| crystal | space group | system | theory | remark | result |
|---|---|---|---|---|---|
| Ga2Ru2YB | P4/mmm, #123 | neutral Ru on the Ga site, 24-atom cell, from the pure elements | HSE06 | doubtful: it includes the strain energy of another functional's geometry | formation energy 2.54 eV |
| La6SbBiAs4 | C2, #5 | - | PBEsol | - | electronic density of states near the Fermi level (within about 0.4 eV) 0.226 states/eV per atom; La6SbBi5–La6SbAs5 mixing energy (C2/m endmembers as reference) 16.18 meV atom⁻¹ |
| SnGe2 | Cmcm, #63 | (001) surface, 3.4 Å film, hydrogen-capped | HSE06 | - | E_vac − E_CBM 3.91 eV |
| GaAuSe2 | P42/m, #84 | I-for-Se substitution, 1 in 16 | r2SCAN | - | substitution energy E_sub 1.56 eV |
| ordered FeCo2In0.5Ga0.5 | P4/mmm, #123 | - | r2SCAN+SOC | - | electronic density of states near the Fermi level (within about 0.4 eV) 0.579 states/eV per atom; largest local magnetic moment (spin contribution) 3.030 μ_B; maximum on-site orbital magnetic moment (absolute value) 0.050 μ_B |
| BeGeN2 | - | (110) film, about 7 Å thick (on the ordered crystal's own axes), with Cd for the outermost Be | PBEsol | - | E_vac − E_CBM 3.80 eV |
| double perovskite InSr2SbO6 | - | neutral In monovacancy, 40-atom cell | PBEsol | - | net spin magnetisation per cell 3 μ_B; largest local magnetic moment (spin contribution) 0.267 μ_B |
| GdV4Mn3O12 | Im-3 | Ni substituting for Mn, 1 in 6 | PBEsol | - | a 7.334 Å; average distance from the dopant site to its 4 nearest neighbors 1.913 Å; volume change per atom -1.108 % |
| MnFeCo20Ni2 | Amm2 | - | HSEsol | - | electronic density of states near the Fermi level (within about 0.4 eV) 0.353 states/eV per atom; spin polarisation near the Fermi level -44.18 %; largest local magnetic moment (spin contribution) 3.561 μ_B |
| V6Ge2P | P31m, #157 | neutral vanadium monovacancy (14-fold site), 27-atom cell | HSE06 | - | electronic density of states near the Fermi level (within about 0.4 eV) 0.524 states/eV per atom |
| α-cristobalite GeO2 | P41212, #92 | In-for-Ge substitution, 1 in 8 | PBEsol | - | net spin magnetisation per cell 1 μ_B; largest local magnetic moment (spin contribution) 0.198 μ_B |
| SnAgYTe3 | P21/m, #11 | - | HISS+SOC | - | calculated lowest direct band-gap energy E_dir 1.612 eV |
| NbZr3HfN5 | I4mm, #107 | (110) surface, 6.8 Å film | PET-OMAD-S (machine-learned potential) | doubtful: the cells may differ in a second way, such as a distortion that only some of them made, so their differences needn't come from the stated change | surface energy per unit area 1.32 J m-2 |
| GaIn6PAs6 | P1, #1 | neutral In monovacancy (site 4 of 6), 42-atom cell | LDA | - | net spin magnetisation per cell 1.063 μ_B; largest local magnetic moment (spin contribution) 0.537 μ_B |
| RuZr5 | C2/m, #12 | (100) surface, 20.5 Å film | r2SCAN | - | mean nearest-neighbour distance 2.846 Å; film thickness t from the outermost nuclear positions 18.71 Å; minimum nearest-neighbour distance 2.694 Å |
| SrLaTi2O6 | Pmn21 | neutral La-on-Sr antisite, 40-atom cell, from the pure elements | MACE-MPA-0 (machine-learned potential) | - | formation energy -0.35 eV |
| Ga2CuAsTe2 | - | (100) film, about 10 Å thick (on the ordered crystal's own axes), with Bi for the outermost As | r2SCAN | - | E_vac − E_CBM 3.95 eV |
| ordered TaWS0.5Se3.5 | Pm, #6 | neutral Cu interstitial defect, 24-atom cell | r2SCAN+rVV10 | - | electronic density of states near the Fermi level (within about 0.4 eV) 0.377 states/eV per atom |
| YLaSr2O8 | Cm, #8 | - | HSE06 | - | formation energy -2.27 eV per atom |
| Mg5MnPt6 | Immm | neutral Pt vacancy (next to 7 Mg, 1 Mn and 4 Pt), 24-atom cell | optB86b-vdW | - | electronic density of states near the Fermi level (within about 0.4 eV) 0.300 states/eV per atom; spin polarisation near the Fermi level -11.64 %; net spin magnetisation per cell 8.659 μ_B; largest local magnetic moment (spin contribution) 3.809 μ_B |
| ilmenite NiTiO3 | R-3 | Mn substituting for Ti, 12.5% Mn | N12 | not the ground state; doubtful: the moment doesn't fit the electron count, so bands are partly filled on this k-mesh | net spin magnetisation per cell 16.25 μ_B; largest local magnetic moment (spin contribution) 1.474 μ_B |
| CuAl2Se4 | P-42m | neutral Al vacancy, 28-atom cell | LDA | doubtful: the average over energy may be far from the value at the Fermi level itself, and can even change the other way | electronic density of states near the Fermi level (within about 0.4 eV) 0.398 states/eV per atom |
| ScRbTe2 | R-3m, #166 | (11-20) surface, 6.4 Å film | LDA | - | E_vac − E_CBM 3.36 eV |
| Cd3BeMg2Te6 | P3m1, #156 | Sb-for-Te substitution (site 3 of 6), 16.7% Sb | BEEF-vdW | doubtful | net spin magnetisation per cell 0.127 μ_B; largest local magnetic moment (spin contribution) 0.043 μ_B |
| ordered YTe0.5S0.5 | R3m, #160 | (11-20) surface, 7.9 Å film | r2SCAN+rVV10 | - | electronic density of states near the Fermi level (within about 0.2 eV) 0.649 states/eV per atom |
| ScGe2 | Cmcm, #63 | - | r2SCAN | - | volume per atom 18.4 Å³ per atom |
| Ti5CsSe8 | C2/m, #12 | As-for-Se substitution (site 3 of 4), 1 in 16 | LDA | doubtful: it includes the strain energy of another functional's geometry | substitution energy E_sub 1.26 eV |
| CdFrI3 | C2/m, #12 | - | HSE03 | - | calculated lowest direct band-gap energy E_dir 3.637 eV |
| Cu3Ni4Ti | I4/mmm, #139 | (100) surface, 3.6 Å film | HSE06 | doubtful: it includes the strain energy of another functional's geometry | surface energy per unit area 1.91 J m-2 |
| HgZn6S5Se2 | R3m | neutral S vacancy (site 1 of 5), 42-atom cell | r2SCAN | - | average displacement of first-nearest-neighbor atoms away from the defect site -0.224 Å; greatest distance moved by any host atom 0.688 Å |
| SnRhZr | P-62c, #190 | Pb-for-Sn substitution, 1 in 12 | optB88-vdW | doubtful: it includes the strain energy of another functional's geometry | substitution energy E_sub 0.82 eV |
| Mg4Sn3 | Immm | (100) surface, 6.5 Å film | MACE-MPA-0 (machine-learned potential) | - | surface energy per unit area 0.50 J m-2 |